First-principles data

compound	space group	case	functional	remark	result	measured
YSc2N3	Immm	at 4 GPa	PBE	-	volume 12.4 Å³/atom	-
LuGaAl2O6	R3	-	SevenNet-l3i5 (machine-learned potential)	-	formation energy -2.83 eV atom⁻¹	-
ScNb2AsS4	P-3m1	-	PET-OMat-S (machine-learned potential)	without LO-TO splitting	highest Γ-point phonon frequency 421 cm-1	-
Pd3Au5	P4mm	-	PBE	-	mass per unit volume 16.00 g/cm³; average nearest-neighbor distance ⟨d_NN⟩ 2.838 Å; unit-cell edge length a 2.887 Å; c-axis lattice parameter 16.23 Å; Pd-site bond distance averaged over the first neighbor shell 2.903 Å	-
Al4As3P	P-43m	-	PET-OMAD-S (machine-learned potential)	-	volume 22.2 Å³/atom	-
FePt2Ni9	P4/mmm	+1% (110) biaxial strain	PBEsol	-	mean density of states in a window of roughly ±0.4 eV centred on E_F 1.275 states/eV per atom; spin polarization P close to the Fermi level -51.10 %; maximum site-projected spin moment 2.841 μ_B; energy difference ΔE with respect to the unstrained lattice 2.858 meV atom⁻¹; direction-averaged in-plane stress σ_ip (positive for tension) 4.259 GPa	-
ZnO	-	-	PBEsol+D3	-	polycrystalline shear wave velocity 2.705 km s⁻¹; Debye temperature from elastic constants 401.1 K	transverse speed of sound = 2.95 km/s (zincite), Debye temperature = 416 K (wurtzite, extrapolated to 0 K)
cubic BAs	-	(001)-plane biaxial strain: -2.4%, cell clamped out of plane	GFN1-xTB (tight binding)	-	minimum optical phonon frequency ω_min at the Γ point (imaginary modes negative) 749.2 cm-1	-
ZrSSe	P2/m	-	PBE+D3(BJ)	-	mass per unit volume 4.838 g/cm³; average nearest-neighbor distance ⟨d_NN⟩ 2.600 Å; unit-cell edge length a 5.914 Å; lattice constant b 3.683 Å; c-axis lattice parameter 6.375 Å; conventional-cell β 91.08 deg	-
In2Ga3ScN6	P3m1	keeping the In2Ga3AlN6 lattice	PBEsol	-	average nearest-neighbor distance ⟨d_NN⟩ 1.959 Å; average of the 4 shortest interatomic distances from the Sc site 2.031 Å	-
BN	P63/mmc	+1% biaxial strain in the (0001) plane	rVV10	-	calculated band gap 3.49 eV	unstrained BN (hexagonal, P63/mmc): band gap = 6.4 eV (approximate)
WC-type WN	-	-	PBE	-	mean density of states in a window of roughly ±0.2 eV centred on E_F 0.530 states/eV per atom; Fermi velocity averaged over the Fermi surface 6.909 10⁵ m/s; G_VRH 165.3 GPa; E_Hill 432.6 GPa; ΔE relative to the WZ phase -3.68 meV atom⁻¹; Poisson's ratio (Hill) 0.308	WN (phase not stated): Young's modulus = 390 GPa (single crystal)